Simulation summary

crystal & case & functional & shortest nonbonded Si···F distance between adsorbate Si and surface F [angstrom] \\
\hline
trisilylamine adsorbed on fluorinated α-Al2O3(0001), with 15.3 bridging F per nm² & undissociated, 0.73 molecules/nm² & r2SCAN+rVV10 & 3.22 \\